First-principles data

formula, space group, system, method, remark, result
"SrZrO3 (perovskite, 8 f.u.) with H interstitial (×2) and Sr vacancy (×1) defects", -, "lowest-energy ordering sampled, stress-free Pm structure, pseudocubic axes labeled so that a ≤ b ≤ c", PBEsol, not checked against measurements, lattice constant a 4.057 Å; lattice constant b 4.094 Å; lattice constant c 4.120 Å; volume per formula unit 68.43 Å³; mean bond angle at the anions that join octahedra 154.6 degrees; largest deviation of a cell angle from 90° 0.4 degrees
Pd2In, "Pnma, orthorhombic", -, PBEsol, -, lattice constant a 5.6242 Å; lattice constant b 4.179 Å; lattice constant c 8.2518 Å
ZB ZnO containing scandium dopants on 8.33% of cation sites and compensating cation vacancies at a site fraction of 4.17%, -, "σ = 0, single SQS configuration, Zn42Sc4O48", r²SCAN, -, lattice constant a 4.556 Å
"layered hexagonal phase of GaN with an indium cation fraction of 16.7%, constrained to stay flat", -, "pinned to the wurtzite polymorph's (0001) surface mesh, biaxial in-plane strain of +3%, cation disorder from a single Ga40In8N48 SQS", r2SCAN+rVV10, not checked against measurements, lattice constant a 3.333 Å; lattice constant c 4.859 Å
rock salt AlN with As on 8.33% of the anion sites, -, "Al48N44As4 supercell, cell shape and volume relaxed to zero stress", r²SCAN, not checked against measurements, lattice constant a 4.220 Å
w-ZnS:Mg with Mg at 50% of cation sites, -, "σ = 0, single SQS configuration, Zn24Mg24S48", r2SCAN+rVV10, not checked against measurements, lattice constant a 3.902 Å; lattice constant c 6.341 Å
BaTiO3 perovskite (1 Mg_Ti + 1 O vacancy per 8 f.u.), -, "minimum-energy configuration among those sampled, fully optimized, Cm symmetry, a ≤ b ≤ c in pseudocubic notation", PBEsol, not checked against measurements, lattice constant a 3.977 Å; lattice constant b 3.977 Å; lattice constant c 4.031 Å; volume per formula unit 63.77 Å³; mean bond angle at the anions that join octahedra 172.6 degrees; largest deviation of a cell angle from 90° 0.1 degrees
"AlN, layered hexagonal, buckling suppressed by constraint, cation-site dopants Ga (16.7%) and Y (16.7%)", -, "σ = 0, single SQS configuration, Al32Ga8Y8N48", r2SCAN+rVV10, not checked against measurements, lattice constant a 3.408 Å; lattice constant c 4.427 Å
"AlN, layered hexagonal, buckling suppressed by constraint, cation-site dopants In (8.33%) and Lu (8.33%)", -, "σ = 0, single SQS configuration, Al40In4Lu4N48", r2SCAN+rVV10, not checked against measurements, lattice constant a 3.373 Å; lattice constant c 4.305 Å
B1-phase GaN with Li occupying 4.17% and Ti occupying 8.33% of cation sites, -, "σ = 0, single SQS configuration, Ga42Ti4Li2N48", r2SCAN+rVV10, not checked against measurements, lattice constant a 4.217 Å
perovskite CaTiO3 with 2 Ca replaced by Pb in a supercell of 8 formula units, -, "stress-free crystal modeled by one SQS with P42mc symmetry, pseudocubic lattice constants a ≤ b ≤ c", r2SCAN+rVV10, not checked against measurements, lattice constant a 3.833 Å; lattice constant b 3.833 Å; lattice constant c 3.899 Å; volume per formula unit 57.29 Å³
polar orthorhombic (Pca21) ZrO2 with Ca on 6.25% of the cation sites and Ta on 12.5% of the cation sites, -, "σ = 0, single SQS configuration, Zr26Ta4Ca2O64", r2SCAN+rVV10, not checked against measurements, lattice constant a 5.265 Å; lattice constant b 5.051 Å; lattice constant c 5.094 Å
"GaN, layered hexagonal, buckling suppressed by constraint, cation-site dopants Li (12.5%) and P (12.5%)", -, "σ = 0, single SQS configuration, Ga36Li6P6N48", r²SCAN, not checked against measurements, lattice constant a 3.275 Å; lattice constant c 4.640 Å
zinc blende BeO with Zn on 50% of the cation sites, -, "stress-free, one quasi-random Be24Zn24O48 cell", PBEsol, not checked against measurements, lattice constant a 4.170 Å
perovskite SrTiO3 with 4 Sr replaced by Ba in a supercell of 8 formula units, -, "one quasi-random cell, (110) film at -2% biaxial strain, space group Ama2, pseudocubic axes a ≤ b", PBEsol, not checked against measurements; for one orientation of the dopants, lattice constant a 3.931 Å; lattice constant b 3.931 Å; lattice constant c 3.862 Å; volume per formula unit 59.63 Å³; mean bond angle at the anions that join octahedra 174.1 degrees; largest deviation of a cell angle from 90° 2.0 degrees
HfO2 (polar orthorhombic Pca2₁) doped with Ho on 6.25% of the cation sublattice and charge-balanced by vacancies on 1.56% of O sites, -, "σ = 0, single SQS configuration, Hf30Ho2O63", LDA, not checked against measurements, lattice constant a 5.194 Å; lattice constant b 4.992 Å; lattice constant c 5.025 Å